Formula; Space group; System; Method; Remark; Result
AsTeS3; P21/m; gap: HSE06, wavelength: 193, period: 100, width: 30, height: 150; Meep, on r2SCAN; -; "extinction ratio of the wire grid at 193 nm 11.0 dB; WGP transmittance at 193 nm 24 %"
orthorhombic Sr3Zr2O7; Cmcm; -; Meep, on r2SCAN with the gap of HSE06; -; "extinction ratio of the wire grid at 193 nm 17.4 dB; WGP transmittance at 193 nm 29 %"
monoclinic Ba2Zn2As3; C2/m; gap: own, wavelength: 193, period: 100, width: 30, height: 150; Meep, on r2SCAN; -; "extinction ratio of the wire grid at 193 nm 15.2 dB; WGP transmittance at 193 nm 28 %"
rhombohedral ZnAlSbTe; R3m; -; Meep, on r2SCAN with the gap of HSE06; -; "extinction ratio of the wire grid at 193 nm 18.0 dB; WGP transmittance at 193 nm 34 %"
LiPu4Ir3; I4/mcm; -; Meep, on r2SCAN; -; "extinction ratio of the wire grid at 193 nm 14.7 dB; WGP transmittance at 193 nm 30 %"
GaSnSb; I4mm; gap: HSE06, wavelength: 193, period: 100, width: 30, height: 300; Meep, on r2SCAN+rVV10; -; "extinction ratio of the wire grid at 193 nm 12.2 dB; WGP transmittance at 193 nm 20 %"
triclinic CdBiAs; P1; -; Meep, on r2SCAN; -; "extinction ratio of the wire grid at 193 nm 7.9 dB; WGP transmittance at 193 nm 25 %"
orthorhombic Dy3Pd2Ga9; Immm; -; Meep, on r2SCAN; -; "extinction ratio of the wire grid at 193 nm 16.1 dB; WGP transmittance at 193 nm 31 %"
monoclinic KSi6O2N7; Cm; -; Meep, on r2SCAN with the gap of HSE06; -; "extinction ratio of the wire grid at 193 nm 2.0 dB; WGP transmittance at 193 nm 86 %"
monoclinic HoAgGa; C2/m; -; Meep, on r2SCAN; -; "extinction ratio of the wire grid at 193 nm 15.3 dB; WGP transmittance at 193 nm 28 %"
orthorhombic LuVO3; Pnma; -; Meep, on r2SCAN+U with the gap of HSE06; -; "extinction ratio of the wire grid at 193 nm 12.2 dB; WGP transmittance at 193 nm 45 %"
BaV4O9; P2/c; -; Meep, on r2SCAN+U with the gap of HSE06; -; "extinction ratio of the wire grid at 193 nm 31.6 dB; WGP transmittance at 193 nm 24 %"
tetragonal In4Te; I4/m; -; Meep, on r2SCAN+rVV10; -; "extinction ratio of the wire grid at 193 nm 3.4 dB; WGP transmittance at 193 nm 27 %"
orthorhombic HfTi2N4; Cmcm; -; Meep, on r2SCAN; -; "extinction ratio of the wire grid at 193 nm 30.4 dB; WGP transmittance at 193 nm 26 %"
spinel ZnCr2O4; -; -; Meep, on r2SCAN with the gap of HSE06; -; "extinction ratio of the wire grid at 193 nm 9.1 dB; WGP transmittance at 193 nm 55 %"
Mn3Nb6O11; P-3m1; gap: HSE06, wavelength: 193, period: 100, width: 30, height: 225; an index that was given by hand; with an index that was given by hand; "extinction ratio of the wire grid at 193 nm 57.2 dB; WGP transmittance at 193 nm 16 %; n_film(193 nm) 2.03; Im(ñ) of the film at 193 nm 1.19"
erbium iron garnet (Er3Fe5O12); -; -; Meep, on r2SCAN with the gap of HSE06; -; "extinction ratio of the wire grid at 193 nm 22.1 dB; WGP transmittance at 193 nm 36 %"
hexagonal CaPd2Au3; P6/mmm; -; Meep, on r2SCAN; -; "extinction ratio of the wire grid at 193 nm 8.4 dB; WGP transmittance at 193 nm 22 %"
monoclinic Fe5Co4Ge; C2/m; -; Meep, on r2SCAN; -; "extinction ratio of the wire grid at 193 nm 19.3 dB; WGP transmittance at 193 nm 27 %"
Ba-I; -; -; Meep, on r2SCAN; -; "extinction ratio of the wire grid at 193 nm -10.0 dB; WGP transmittance at 193 nm 4 %"
ScSbTe3; Pnma; -; Meep, on r2SCAN+rVV10 with the gap of HSE06; -; "extinction ratio of the wire grid at 193 nm 11.6 dB; WGP transmittance at 193 nm 23 %"
cubic MnFe3; Pm-3n; -; Meep, on r2SCAN; -; "extinction ratio of the wire grid at 193 nm 11.9 dB; WGP transmittance at 193 nm 27 %"
monoclinic HgBiAs; Cm; -; Meep, on r2SCAN; -; "extinction ratio of the wire grid at 193 nm 5.4 dB; WGP transmittance at 193 nm 22 %"
Zr3Cd2O; P4132; -; Meep, on r2SCAN+rVV10; -; "extinction ratio of the wire grid at 193 nm 16.7 dB; WGP transmittance at 193 nm 29 %"